Simulation summary

| Formula | Space group | System | Functional | Mean atomic volume [Å3/atom] |
|---|---|---|---|---|
| Si₂GeSn | P3m1 | pressurized to 2 GPa | DFT-PBE | 24.1 |